1. Cd<sub>2</sub>LaS<sub>3</sub> [P-3m1]: r2SCAN+SOC heat of formation -1.23 eV/atom
2. Cu<sub>8</sub>Ga [I4/mmm]: PET-OMat-S (machine-learned potential) heat of formation -0.05 eV/atom
3. SrCaBr<sub>4</sub> [Cmmm]: r2SCAN+SOC heat of formation -2.46 eV/atom
4. TbSBr [Pmmn]: MACE-MPA-0 (machine-learned potential) (remark: not the ground state; doubtful: it includes the strain energy of another functional's geometry) heat of formation -2.10 eV/atom
5. Al<sub>5</sub>N<sub>3</sub>As<sub>2</sub> [Cm]: DFT-r2SCAN heat of formation -0.91 eV/atom
6. GaGe<sub>5</sub> [P-6m2]: DFT-HSE06 (remark: doubtful: it includes the strain energy of another functional's geometry) heat of formation 0.42 eV/atom
7. Sc<sub>3</sub>Se<sub>2</sub>S [Cmcm]: r2SCAN-L heat of formation -1.79 eV/atom
8. MgCd<sub>2</sub>O<sub>3</sub> [Cc]: MACE-MPA-0 (machine-learned potential) heat of formation -1.67 eV/atom